the gas-phase dissociative electron attachment e⁻ + TiCp2Me2 → TiCpMe2 + Cp⁻ | ωB97M-V//ωB97X-D3(BJ) (remark: not checked against measurements) | E_th (thermochemical, 0 K) 1.28 eV
EtI adsorbed on Si(100)-(2×1), with one Cl on each dimer atom, coverage 0.85 per nm², intact | HSE06-D3//r²SCAN+rVV10 (remark: not checked against measurements) | adsorption energy E_ads (negative = exothermic) -0.33 eV
free-standing Hf0.5Zr0.5O2 slab (parent phase: polar orthorhombic Pca21, orientation: (001), cation layers: 8), polar axis c, Hf and Zr in alternate planes, with 1 × (F⁻ added on the positive face and O replaced by F on the negative face) per 26 Å² cell | LDA on r²SCAN+rVV10 geometries (remark: not checked against measurements) | surface energy per unit area (mean of both faces, relative to the crystal and free HF and H2O at 0 K) 1.17 J m⁻² | E − E_ref (ref.: bulk monoclinic P21/c with isolated HF and H2O at 0 K) 285.5 meV per cation | bulk energy difference ΔE, parent phase minus monoclinic (P21/c) phase 43.9 meV per cation | vacuum-level shift on going from the negatively to the positively polarised face -0.78 eV
dissociative electron capture by Re(OH) to form Re + OH⁻ in the gas phase | CCSD(T)//ωB97X-D3(BJ) (remark: not checked against measurements; includes a large, rough spin-orbit shift) | E_th (thermochemical, 0 K) 1.64 eV
(10-11) twin boundary of WC-structured MoP | RPBE (remark: not checked against measurements) | work of separation of the interface 2.66 J m⁻²
cubic NiAl (Pm-3m), in uniaxial strain normal to (111), lateral lattice held | RPBE (remark: not checked against measurements; in r2SCAN an instability sets in before the peak) | uniaxial-strain ideal strength σ_ideal at the first Cauchy stress maximum 23.6 GPa | nominal tensile strain at the stress maximum 27 %
polar orthorhombic (Pca21) Hf0.5Zr0.5O2 with La on 12.5% of the cation sites and compensating vacancies on 3.12% of the O sites, (001) film at 0% biaxial strain, one quasi-random Hf14Zr14La4O62 cell, single domain, axis 1 the long one and 3 along the polarization as counted from fluorite | GGA-PBEsol (remark: not checked against measurements) | elastic constant C44 68 GPa | elastic constant C55 58 GPa | elastic constant C66 74 GPa
gas-phase reaction Ge(iPr)Cl3 → GeHCl3 + propene | r²SCAN-D4//PBE0-D3(BJ) (remark: not checked against measurements) | single-step barrier height in enthalpy at 298 K 342.1 kJ mol⁻¹
gaseous AsH2Me, name: methylarsine | ωB97M-V//ωB97X-D3(BJ) | As 4p character of the orbital vacated on vertical ionization 66 % | As 4s character of the orbital vacated on vertical ionization 14 % | H 1s character of the orbital vacated on vertical ionization 10 % | C 2p character of the orbital vacated on vertical ionization 8 % | r_rms (ionized orbital, vertical ionization) 1.6 Å
a 3-atom Mo cluster on monolayer h-BN, lowest form found, unreacted with the surface | rev-vdW-DF2 (remark: the same calculation in r2SCAN+rVV10 missed its lab check) | cluster binding energy per atom vs. separated adatoms on the surface (positive = bound) 2.56 eV | binding energy of one atom to the rest of the adsorbed cluster, relative to an isolated adatom (positive if bound) 3.28 eV | formation energy per metal atom (reference: bulk metal) 3.94 eV | per-atom atomization energy of the supported cluster, to free atoms and the bare surface 2.81 eV
β-Si3N4(0001) with 6.0 F and 6.0 NH per nm², ligand transfer F* + Sn(acac)2 → acac* + SnF(acac), which hands acac to a top Si atom (originally bonded to 3 N and 1 F), 1.50 nm² cell | HSE06-D3(BJ)//r²SCAN+rVV10 (remark: not checked against measurements; the product has a lower form) | overall reaction energy, separated reactants to separated products 0.68 eV | desorption energy of the product molecule 1.08 eV
reaction Rh(cod)(Cp)* → Rh(cyclo[CH2CH2CHCHCH2CHCHCH])(Cp)* + H* on Rh(111), cod: 1,5-cyclooctadiene | harmonic transition-state theory on rev-vdW-DF2 (remark: this method missed its lab check on barriers) | decadic logarithm of the forward rate coefficient in s⁻¹ at 200 °C 5.7 | decadic logarithm of the forward rate coefficient in s⁻¹ at 300 °C 7.0 | decadic logarithm of the forward rate coefficient in s⁻¹ at 400 °C 8.0 | log10 of the reactive uptake coefficient per gas-surface collision at T = 300 °C 0.0
bixbyite In2O3 (Ia-3), F on O's site next to N on O's site, in its lowest form at each charge | HSE (remark: the supercell may bias an open shell's anisotropy; a charge isn't stable at this strain; not checked against measurements) | ΔE_f at -2% biaxial strain in the (001) plane, lowest-energy defect orientation, q = +1, E_F = E_VBM 79 meV | ΔE_f at +2% biaxial strain in the (001) plane, lowest-energy defect orientation, q = +1, E_F = E_VBM -131 meV | E_form(ε = -1%) − E_form(ε = 0), uniaxial σ ∥ [110], q = +1, E_F = E_V, lowest-energy orientation 0 meV
α-BeO, point defect C_O | HSE | 0–0 transition energy for hole capture starting from charge state -2 4.96 eV | Franck-Condon shift d_FC for capture of a hole by a center of charge -2 1.30 eV | avg. phonon energy (h⁺ capture at q = -2) 118 meV | lower-bound Huang-Rhys factor for capture of a hole by the defect with charge -2 11.0 | ΔE_b (classical, nonradiative hole capture, q = -2) 2.58 eV | emission peak energy for radiative hole capture in charge state -2 3.66 eV
low quartz (SiO2), S_O-V_Si pair, charge -2 | r²SCAN (remark: such values missed their lab check) | O 1s initial-state CLS (binding-energy scale, perfect-crystal reference) of one atom at a distance of 5.0 Å from the defect centre -1.19 eV
first transition state in the aqueous cleavage of the Si-N bond of SiH(NH2)2-NHSiH3 (a cluster model of hydrogen-rich nitride or polysilazane) by water, 3 further explicit waters, in pure water, associative path; at this point: Si-O forms | ωB97M-V/SMD//B3LYP-D4 | Wiberg bond index of the Si–N bond to the leaving group 0.83 | intrinsic atomic orbital (IAO) charge on the Si center 1.50 e | IAO-derived partial atomic charge on the N being displaced -1.19 e | Wiberg bond order of the Si–O bond being formed 0.09
the gas-phase dissociation SiHBr2I → SiHBr2 + I | r²SCAN-D4//ωB97X-D3(BJ) (remark: not checked against measurements) | bond strength (BDE, 0 K) 2.95 eV
three-step thermal ALD of Mo on the Mo(110) surface with sequential Mo(C6H6)(CO)3, O2 and CH3OH exposures, doses: 10 Pa for 2 s then 100 Pa for 10 s then 100 Pa for 10 s, with 5 s purges | a mean-field microkinetic model on rev-vdW-DF2 (worse than guessing on published processes) (remark: this model missed its lab check; the model has no sink for the precursor's carbon, so any that stays limits growth; saturation is unsure, as dense layers rebuild the surface; no growth of Mo, with solid MoO2 favoured; that may be false, as this functional puts deposition too far uphill; the lack of growth may be false, as a ligand can't leave in the model) | net growth per cycle (GPC) of Mo at 100 °C 0.00 atoms/nm²
a-InGaZnO4 model prepared by cooling at 3 K/ps, Zn atom (bonded to 4 O; 3.69 Å from the defect) at interstitial H (charge -1; as a hydroxyl; nearest metals Zn at 2.2 Å, In at 2.6 Å, Ga at 2.6 Å, In at 2.7 Å and In at 2.8 Å) | HSE06 on r²SCAN geometries (remark: such values missed their lab check; a learned potential made the glass; metals trap two of the electrons, and in HSE06 such forms are almost never as stable as charge +1; includes a lasting rearrangement of the glass) | ⁶⁷Zn NMR quadrupolar coupling parameter C_Q 14.8 MHz
gas-phase reaction RhF2 → RhF + F | CCSD(T)//PBE0-D3(BJ) (remark: not checked against measurements; spin-orbit coupling is treated only roughly; the program warned about an electronic state) | DH_298 (bond dissociation enthalpy) 411.0 kJ mol⁻¹
Ta (Im-3m), Cl trapped at a vacancy, Cl next to 5 Ta, including the vacancy's formation, Cl taken from HCl with release of H2 | r²SCAN+rVV10 on rescaled r²SCAN geometries (remark: not checked against measurements) | heat of solution without zero-point correction 2.31 eV | energy of solution corrected for zero-point vibrations using r2SCAN frequencies 2.31 eV
bare Ru(0001), reaction Ru(tmm)(CO)3 → C7H5O3Ru* + H* (by C-H scission; Ru(tmm)(CO)3 = tricarbonyl(trimethylenemethane)ruthenium) at a full inhibitor layer of ethanol (bound by EtOH → C2H5O* + ½ H2; 5.7 per nm²), 1.57 nm² cell | r²SCAN+rVV10 (remark: an unconfirmed saddle; the inhibitors move aside, over an unknown barrier) | TS bond length of the reacting C–H pair 1.68 Å | TS bond length of the reacting H–Ru pair 1.64 Å | TS bond length of the reacting C–Ru pair 2.14 Å
amorphous In-Zn oxide (In:Zn = 1:3), O atom (bonded to 4 In; 3.14 Å from the defect) at an O vacancy (charge 0; the missing O was bonded to 2 In and 2 Zn; nearest metals Zn at 1.6 Å, Zn at 1.8 Å, In at 1.9 Å, In at 2.8 Å and Zn at 2.9 Å) | r²SCAN (remark: such values missed their lab check; a learned potential made the glass) | ¹⁷O quadrupolar coupling constant C_Q -1.86 MHz | asymmetry parameter η of the electric field gradient tensor 0.78
free-standing ZrO2 slab (parent phase: polar orthorhombic Pca21, orientation: (111), cation layers: 5), polar axis c, with 3 H2O taken up on each face and 1 × (H⁺ taken off on the positive face and H⁺ added on the negative face) per 46 Å² cell | r²SCAN+rVV10 (remark: not checked against measurements) | average bond distance in metal layer 1 counting from the positively polarised surface 2.160 Å | average bond distance in metal layer 2 counting from the positively polarised surface 2.154 Å | average bond distance in metal layer 3 counting from the positively polarised surface 2.149 Å | average bond distance in metal layer 4 counting from the positively polarised surface 2.147 Å | average bond distance in metal layer 5 counting from the positively polarised surface 2.147 Å
CH3C(ads) on δ-Ni2Si(100), Ni termination, axes chosen so that b < a < c, 1.05 nm² cell | rev-vdW-DF2 (remark: the surface itself rearranges) | work function for an areal density of 7.6 adsorbates per nm² 3.85 eV | mean Bader charge per adsorbate at 7.6 per nm² -0.89 e | work function for an areal density of 10.5 adsorbates per nm² 3.39 eV | mean Bader charge per adsorbate at 10.5 per nm² -0.89 e
face-centred cubic Cu(111) / H / face-centred cubic Cu(111) stack with H at 7.5 × 10¹⁴ cm⁻², listed from the bottom up, close-packed rows parallel, the two leads aligned | RPBE (remark: the same calculation in r2SCAN missed its lab check; an idealized interface) | work of separation along the weakest cleavage plane 1.49 J m⁻²
amorphous In-Ga-Zn oxide (In:Ga:Zn = 3:2:1), O atom (bonded to 1 In, 1 Ga and 1 Zn at 1.86 to 2.13 Å), defect-free, quenched sample 2 | LAK on r²SCAN geometries (remark: such values missed their lab check; a learned potential made the glass) | ¹⁷O quadrupolar coupling constant C_Q 3.14 MHz
clean tungsten (110) surface, reaction SiH2I2 → SiH2I* + I* at a full inhibitor layer of butanethiol (bound by BuSH → C4H9* + S* + ½ H2; 2.7 per nm²), 1.48 nm² cell | optB88-vdW//r²SCAN+rVV10 (remark: not checked against measurements; other bonds change too; the inhibitors move aside, over an unknown barrier) | final-state energy with products adsorbed, relative to reactants at infinite separation -2.85 eV
reaction CH* → C* + H* on Si/Ti-terminated C54-TiSi2(131) (axes a < b < c) | harmonic transition-state theory on RPBE//rev-vdW-DF2 (remark: the surface itself rearranges) | log10 of the reverse rate coefficient in s⁻¹ per surface site at 300 °C, for unit coverages of the reacting species 6.8
diamond-cubic Ge, point defect Y_Ge, charge -1, Y relaxed off the site, no free-carrier scattering | r²SCAN + T-matrix and Boltzmann transport (remark: this method missed its lab check on dopants that give free carriers; rough, as it's largely extrapolated to long waves; rough, as an atom is too loosely held to be harmonic) | lattice thermal conductivity at 300 K for a defect concentration of 1 × 10²¹ cm⁻³ 6.35 W/m-K
polar orthorhombic Hf0.5Zr0.5O2 whose cation sites are 12.5% Gd and 6.25% Ti, with 3.12% of the O sites vacant to compensate, stress-free, one quasi-random Hf13Zr13Gd4Ti2O62 cell | r²SCAN+rVV10 (remark: the polar phase is strongly distorted) | effective CN of Gd 7.0 | d_mean(Gd), bond length 2.320 Å | effective CN of Hf 6.6 | d_mean(Hf), bond length 2.129 Å | effective CN of Zr 6.5 | d_mean(Zr), bond length 2.142 Å
S incorporated on an interfacial Ni lattice site in a commensurate NiAl(110)/Ru(0001) heterostructure, one solute atom per 0.93 nm², matched at 8:15 surface cells, rotated by 30°, Ru strained by -0.2% and -2.2% | GGA-PBEsol (remark: the same calculation in r2SCAN missed its lab check; an idealized interface, with no sites tried inside the Ru; the conductor would break within itself first) | Rice-Wang change in cleavage work per impurity atom (negative when embrittling), impurity left on the NiAl side of the cleaved interface -1.16 eV